Simulation summary

Calculations on a surface O atom (bonded to Hf, and to O of the adsorbate; 0.1 Å below the adsorbate-free surface's top heavy atom) beside intact adsorbed RuO4 on bare monoclinic HfO2(001) (coverage 0.95 per nm²) with r²SCAN ΔSCF on r²SCAN+rVV10 geometries (remark: its lab check passed, but had no case like this; the surface is metastable, as it has a lower form; a bond of the surface opens; less sure, as electrons probably drifted into a level that the hole pulls down) yield an O 1s BE (vs. E_vac of the adsorbate-free surface, one-point calibration to experiment) of 537.63 eV, a ΔBE(O 1s) vs. the substrate peak of 1.58 eV and an O 1s XPS shift due to final-state effects, measured from the substrate's own peak of 0.09 eV. Calculations on an O atom (in C5H7O2; bonded to C, and to 2 La of the surface) of reacted acetylacetone (enol) (split into C5H7O2 (on La) and H (on O)) on (0001) face of hexagonal-phase La2O3 after hydroxylation, with OH at an areal density of 10.0 nm⁻² (adsorbate coverage of 0.83 per nm²) with r²SCAN ΔSCF on r²SCAN+rVV10 geometries (remark: its lab check passed, but had no case like this; one of several forms of this termination; the surface is metastable, as it has a lower form; other products may be lower; a little less sure, as it converged slowly) yield an O 1s BE (vs. E_vac of the adsorbate-free surface, one-point calibration to experiment) of 535.33 eV. With HSE06 ΔSCF on r²SCAN+rVV10 geometries, we obtain for an O atom (in CHO2; bonded to C, and to Zn of the surface; one of 2 alike) of the adsorbed product of the step OH* + HCOOH → O2CH* + H2O on hydroxylated (0001) surface of wurtzite ZnO with 5.6 bridging OH groups per nm² (adsorbate coverage of 0.92 per nm²) (remark: the slab has an unscreened polarization field; the slab's own field lowers the top's lines by roughly 0.2 eV against the substrate's; the product may have lower forms) an O 1s BE (vs. E_vac of the adsorbate-free surface, one-point calibration to experiment) of 535.58 eV and a ΔBE(O 1s) vs. the substrate peak of 2.46 eV. Calculations on a surface O atom (bonded to Ga, and to Mo of the adsorbate; 1.7 Å below the adsorbate-free surface's top heavy atom) beside intact adsorbed MoF6 on hydroxylated β-Ga2O3(010) surface with 5.8 terminal and 5.8 bridging OH groups per nm² (adsorbate coverage of 0.73 per nm²) with r²SCAN ΔSCF on r²SCAN+rVV10 geometries (remark: its lab check passed, but had no case like this; at best metastable, as a reacted form is lower; a bond of the surface opens; less sure, as electrons probably drifted into a level that the hole pulls down) yield an O 1s BE (vs. E_vac of the adsorbate-free surface, one-point calibration to experiment) of 537.09 eV, a ΔBE(O 1s) vs. the substrate peak of 1.35 eV and an O 1s XPS shift due to final-state effects, measured from the substrate's own peak of -0.58 eV. Calculations on an O atom (in a molecule with no bond to the surface; bonded to 2 H; accepting an H bond from O, donating 2 H bonds to O) of intact adsorbed H2O on TMS-functionalized α-cristobalite SiO2(101) with 2.4 O-TMS and 2.4 OH per nm² (adsorbate coverage of 0.61 per nm²) with PBEsol ΔSCF on r²SCAN+rVV10 geometries (remark: its lab check passed, but had no case like this; one of several forms of this termination) yield an O 1s BE (vs. E_vac of the adsorbate-free surface, one-point calibration to experiment) of 537.63 eV and a ΔBE(O 1s) vs. the substrate peak of 0.40 eV. With HSE06 ΔSCF on r²SCAN+rVV10 geometries, we obtain for a surface O atom (bonded to 2 Zr, and to C of the adsorbate; level with the adsorbate-free surface's top heavy atom) beside intact adsorbed dicobalt hexacarbonyl tert-butylacetylene on bare monoclinic ZrO2(-111) (coverage 0.75 per nm²) (remark: its lab check passed, but had no case like this; at best metastable, as a reacted form is lower; less sure, as electrons probably drifted into a level that the hole pulls down) an O 1s BE (vs. E_vac of the adsorbate-free surface, one-point calibration to experiment) of 536.40 eV and a ΔBE(O 1s) vs. the substrate peak of 1.22 eV. With r²SCAN ΔSCF on r²SCAN+rVV10 geometries, we obtain for a surface O atom (bonded to Ti, and to Ti of the adsorbate; level with the adsorbate-free surface's top heavy atom) beside the adsorbed product of the step O-H* + TiF4 → O-TiF3* + HF on OH-terminated anatase TiO2(001) (4.7 terminal OH nm⁻²) (adsorbate coverage of 0.78 per nm²) (remark: its lab check passed, but had no case like this; the real surface's full reconstruction is left out; the product may have lower forms) an O 1s BE (vs. E_vac of the adsorbate-free surface, one-point calibration to experiment) of 535.78 eV, a ΔBE(O 1s) vs. the substrate peak of 0.13 eV, a ΔBE_initial(O 1s) vs. substrate peak of -0.31 eV and an O 1s XPS shift due to final-state effects, measured from the substrate's own peak of 0.44 eV. With r²SCAN ΔSCF on r²SCAN+rVV10 geometries, we obtain for an O atom (bonded to Mo) of intact adsorbed MoO2Cl2 on amorphous Ta2O5 with 4.7 OH groups/nm² (adsorbate coverage of 0.79 per nm²) (remark: its lab check passed, but had no case like this; one small patch, and a learned potential made the glass; the surface is metastable, as it has a lower form) an O 1s BE (vs. E_vac of the adsorbate-free surface, one-point calibration to experiment) of 536.14 eV, a ΔBE(O 1s) vs. the substrate peak of 0.91 eV, a ΔBE_initial(O 1s) vs. substrate peak of 1.15 eV and an O 1s XPS shift due to final-state effects, measured from the substrate's own peak of -0.24 eV. Calculations on a surface O atom (bonded to Al, and to Si of the adsorbate; level with the adsorbate-free surface's top heavy atom) beside the adsorbed product of the step O-H* + Si2Cl6 → O-Si(SiCl3)Cl2* + HCl (SiCl3 = trichlorosilyl) on amorphous Al2O3 with 7.2 OH groups/nm² (adsorbate coverage of 0.90 per nm²) with PBEsol ΔSCF on r²SCAN+rVV10 geometries (remark: its lab check passed, but had no case like this; one small patch, and a learned potential made the glass; the surface is metastable, as it has a lower form; the product may have lower forms) yield an O 1s BE (vs. E_vac of the adsorbate-free surface, one-point calibration to experiment) of 536.20 eV and a ΔBE(O 1s) vs. the substrate peak of 0.16 eV. Calculations on an O atom (bonded to 1 Ti at 2.04 Å, 2 Hf at 2.12 to 2.20 Å and 1 La at 2.51 Å; bonded to the added La; 2.1 Å into the amorphous HfO2 from the electrode's outer plane) at La on Hf's site (2.7 Å into the amorphous HfO2 from the electrode's outer plane) in a stack of amorphous HfO2 between Ti3AlC(001) electrodes with LAK ΔSCF on r²SCAN geometries (remark: atoms' shifts narrowly missed their lab check; one small model of the interface; the stack's own moments are left out; the oxide's binding energies are probably too high) yield a Fermi-level-referenced O 1s binding energy (calibrated with one measured line) of 531.24 eV. With PBEsol ΔSCF on r²SCAN+rVV10 geometries, we obtain for a surface O atom (bonded to Pt, and to C of the adsorbate; 0.9 Å above the adsorbate-free surface's top heavy atom) beside reacted pyridine (split into C5H4N (on O and Pt) and H (on Pt)) on Pt(111) surface with a 1/4 ML (2×2) oxygen overlayer in fcc hollow sites (adsorbate coverage of 0.94 per nm²) (remark: its lab check passed, but had no case like this; other products may be lower) an O 1s BE (vs. EF, one-point calibration to experiment) of 530.67 eV. With r²SCAN ΔSCF on r²SCAN+rVV10 geometries, we obtain for an O atom (bonded to O, and to Co of the surface; one of 2 alike) of intact adsorbed O3 on adsorbate-free Co(0001) (adsorbate coverage of 1.19 per nm²) (remark: at best metastable, as a reacted form is lower) an O 1s BE (vs. EF, one-point calibration to experiment) of 530.61 eV. With r²SCAN ΔSCF on r²SCAN+rVV10 geometries, we obtain for a surface O atom (bonded to H and Si, and to In of the adsorbate; donating an H bond to N; 1.0 Å below the adsorbate-free surface's top heavy atom) beside intact adsorbed InMe3 on NH2-, OH- and NH-terminated amorphous Si2N2O (1.7, 3.4 and 3.4 per nm², respectively) (adsorbate coverage of 0.85 per nm²) (remark: its lab check passed, but had no case like this; one small patch, and a learned potential made the glass; the surface is metastable, as it has a lower form) an O 1s BE (vs. E_vac of the adsorbate-free surface, one-point calibration to experiment) of 537.26 eV, a ΔBE(O 1s) vs. the substrate peak of 0.91 eV, a ΔBE_initial(O 1s) vs. substrate peak of 0.57 eV and an O 1s XPS shift due to final-state effects, measured from the substrate's own peak of 0.34 eV. With r²SCAN ΔSCF on r²SCAN+rVV10 geometries, we obtain for an O atom (bonded to Mo; accepting an H bond from N; one of 2 alike) of intact adsorbed MoO2Cl2 on (10-10) surface of AlN with one NH2 group bound to each outermost aluminum atom and one hydrogen atom to each outermost nitrogen atom (adsorbate coverage of 1.08 per nm²) (remark: its lab check passed, but had no case like this; less sure, as electrons probably drifted into a level that the hole pulls down) an O 1s BE (vs. E_vac of the adsorbate-free surface, one-point calibration to experiment) of 534.73 eV. With r²SCAN ΔSCF on r²SCAN+rVV10 geometries, we obtain for an O atom (bonded to C and Al, and to Ga of the surface) of intact adsorbed AlMe2(OiPr) on GaN(10-10) (clean surface) (adsorbate coverage of 1.01 per nm²) (remark: its lab check passed, but had no case like this; at best metastable, as a reacted form is lower) an O 1s BE (vs. E_vac of the adsorbate-free surface, one-point calibration to experiment) of 536.73 eV.